* Si(001)-2×1 with adsorbed H on all spectator sites, band of the antisymmetric Ge-H stretch of GeH3 bonded to Ge (mixed with the antisymmetric Ge-H stretch of GeH3 bonded to Si; 2 modes per cell) at the reacting site after the step Ge2H6(g) → GeH3* + GeH3* (at neighbouring atoms of two dimers in one row (bare Si and bare Ge)), cell area 2.4 nm²: rev-vdW-DF2 (remark: the product may have lower forms) ⟨d⟩ of the stretching bonds 1.542 Å
* a-SiO$_{2}$ terminated by OH at an areal density of 4.1 nm⁻², band of the antisymmetric Si-O stretch of O bonded to two Si (one mode per cell) at the reacting site after the step O-H* + Si(nPr)(OMe)3 → O-Si(nPr)(OMe)2* + MeOH, cell area 1.5 nm²: PBEsol (remark: one small patch, and a learned potential made the glass; the product may have lower forms) ⟨d⟩ of the stretching bonds 1.623 Å